At the LC-ωPBE-D3(BJ)/SMD//B3LYP-D4 level, cleavage of Si(C(CH3)3)(OH)2-OSiH3 at its Si-O bond by the HF2⁻ anion in water, as a cluster model for a low-k film or a silane monolayer (3 additional explicit water molecules, 1 M etchant, associative mechanism) (remark: this method missed its lab check) shows a Δ‡G at 25 °C (greatest increase from the reactants or any preceding local minimum) of 80.2 kJ mol⁻¹ and a common logarithm of the transition-state theory (TST) rate per bond per second in 1 molar etchant at 25 °C of -1.3.
At the ωB97M-V/C-PCM//B3LYP-D4 level, the reaction of H3PO4 with SiF3–OSi(OH)3 (model compound for SiO2) that cleaves the Si–O linkage in aqueous solution (2 additional explicit water molecules, 1 M etchant, associative mechanism) (remark: this method missed its lab check; a lower path may exist) shows a Δ‡G at 25 °C (greatest increase from the reactants or any preceding local minimum) of 54.2 kJ mol⁻¹ and a common logarithm of the transition-state theory (TST) rate per bond per second in 1 molar etchant at 25 °C of 3.3.
At the ωB97M-V/SMD//B3LYP-D4 level, the wet chemical oxidation of the Si-Si bond of Si(SiH3)(OH)2-SiH3 (Si cluster model) with aqueous H2O2 (1 further explicit water, etchant at 1 mol/L, an alternative to the lowest path found, one-step oxidation) (remark: this method missed its lab check) shows a Δ‡G at 25 °C (greatest increase from the reactants or any preceding local minimum) of 120.8 kJ mol⁻¹.
According to ωB97M-V/SMD//B3LYP-D4, HCl-induced rupture of the Zn–O bond of Zn(OH)(H2O)2–OGa(OH)2(H2O) in aqueous medium (cluster representing an oxide of In, Ga, Zn or Sn, like IGZO or ITO) (3 additional explicit water molecules, 1 M preassociated etchant, incoming ligand binds to the metal first) (remark: this method missed its lab check; the metal has fewer neighbors than in many solids, so may react far more easily than its film; the metal may hold too few waters; ωB97M-V's barriers on metals are below measured ones; forms with a further bridge, which can be much lower, were left out) has a Δ‡G at 25 °C (greatest increase from the reactants or any preceding local minimum) of 20.7 kJ mol⁻¹.
At the r2SCAN-D4/SMD//B3LYP-D4 level, Si–Ge bond oxidation in Si(GeH3)(OH)2-GeH3 (SiGe model cluster) by aqueous HO2⁻ (microsolvated with 1 extra H2O, 1 mol·L⁻¹ etchant, oxidation in several steps) (remark: this method missed its lab check; with so few waters the barrier may be far off; ωB97M-V's barriers for Ge and SiGe are far above those from measured etch rates) shows a Δ‡G at 25 °C (greatest increase from the reactants or any preceding local minimum) of 30.8 kJ mol⁻¹ and a common logarithm of the transition-state theory (TST) rate per bond per second in 1 molar etchant at 25 °C of 7.4.
According to ωB97M-V/C-PCM//B3LYP-D4, the aqueous oxidation of the Si-Ge bond of Si(GeH3)2(OH)-GeH3 (a cluster model of SiGe) by H2SO5 (3 further explicit waters, etchant at 1 mol/L, its parts already together, multistep oxidation) (remark: this method missed its lab check; ωB97M-V's barriers for Ge and SiGe are far above those from measured etch rates) has a Δ‡G at 25 °C (greatest increase from the reactants or any preceding local minimum) of 84.9 kJ mol⁻¹ and a log₁₀(k_TST/s⁻¹) per bond (25 °C, [preassociated etchant] = 1 M) of -2.1.
According to ωB97M-V/SMD//B3LYP-D4, cleavage of Si–P in SiF3–PH2 by OH⁻ (aq.), phosphorus-doped Si cluster model (3 additional explicit water molecules, 1 M etchant, associative mechanism) (remark: this method missed its lab check) has a Δ‡G at 25 °C (greatest increase from the reactants or any preceding local minimum) of 56.2 kJ mol⁻¹ and a common logarithm of the transition-state theory (TST) rate per bond per second in 1 molar etchant at 25 °C of 3.0.
According to ωB97M-V/C-PCM//B3LYP-D4, the aqueous-phase scission of the Si-C linkage by NH2O⁻ in the Si(OH)2F-CH3 cluster representing an organosilicate low-κ dielectric (1 M etchant, 3 more waters treated explicitly, associative channel, distinct from the lowest-lying path found) (remark: this method missed its lab check) has a Δ‡G at 25 °C (greatest increase from the reactants or any preceding local minimum) of 157.9 kJ mol⁻¹.